{"compound": "in-layer Si interstitial defect in free-standing ML 2H-MoTe₂", "method": "HSE", "remark": "not checked against measurements", "binding energy of the free neutral atom to the sheet (positive if bound) [eV]": 3.64}
{"compound": "an adatom of Bi on free-standing monolayer 1T-ZrSe2", "method": "HSE", "remark": "not checked against measurements", "binding energy of the free neutral atom to the sheet (positive if bound) [eV]": 0.47}
{"compound": "In adatom on freestanding monolayer 1T-PtSe₂", "method": "HSE", "remark": "not checked against measurements", "binding energy of the free neutral atom to the sheet (positive if bound) [eV]": 1.41}
{"compound": "B adatom on free-standing monolayer 2H-WSe₂", "method": "r2SCAN+rVV10", "remark": "the same atoms are lower as another defect; not checked against measurements", "binding energy of the free neutral atom to the sheet (positive if bound) [eV]": 2.13}
{"compound": "in-layer Co interstitial defect in free-standing ML 2H-MoSe₂", "method": "rev-vdW-DF2", "remark": "the same atoms are lower as another defect; not checked against measurements", "binding energy of the free neutral atom to the sheet (positive if bound) [eV]": 2.16}
{"compound": "F adatom on free-standing monolayer 2H-WS₂", "method": "rev-vdW-DF2", "remark": "not checked against measurements", "binding energy of the free neutral atom to the sheet (positive if bound) [eV]": 1.67}
{"compound": "Se adatom (on S face) on free-standing Janus 2H-MoSSe monolayer", "method": "HSE", "remark": "not checked against measurements", "binding energy of the free neutral atom to the sheet (positive if bound) [eV]": 1.14}
{"compound": "in-layer Pt interstitial defect in free-standing ML 2H-MoS₂", "method": "HSE", "remark": "the same atoms are lower as another defect; not checked against measurements", "binding energy of the free neutral atom to the sheet (positive if bound) [eV]": -2.31}
{"compound": "an adatom of P on free-standing monolayer h-BN", "method": "r2SCAN+rVV10", "remark": "not checked against measurements", "binding energy of the free neutral atom to the sheet (positive if bound) [eV]": 0.13}
{"compound": "isolated bismuth adatom on an unsupported phosphorene monolayer", "method": "rev-vdW-DF2", "remark": "not checked against measurements", "binding energy of the free neutral atom to the sheet (positive if bound) [eV]": 1.04}
{"compound": "an adatom of Au on the Se face on free-standing monolayer WSSe (Janus 2H)", "method": "r2SCAN+rVV10", "remark": "not checked against measurements", "binding energy of the free neutral atom to the sheet (positive if bound) [eV]": 0.93}
{"compound": "an adatom of O on free-standing monolayer GeS (puckered)", "method": "HSE", "remark": "the same atoms are lower as another defect; depends on the cell's size; not checked against measurements", "binding energy of the free neutral atom to the sheet (positive if bound) [eV]": 4.39}